Calculations on a surface Mg atom (bonded to 5 O; 1.1 Å below the adsorbate-free surface's top heavy atom; one of 3 alike) beside the adsorbed product of the step OH* + EtSH → SEt* + H2O on (111) facet of MgO, hydroxylated to 13.1 bridging OH per nm² (surface coverage 1.09 nm⁻²) with r2SCAN on r2SCAN+rVV10 geometries (remark: the product may have lower forms) yield a Bader charge of Mg (ground state) of 1.66 e, a Bader charge of Mg (with the core hole, counting its charge) of 2.25 e and a range of the initial-state Mg 2p3/2 shifts over the like atoms (highest less lowest) of 0.14 eV.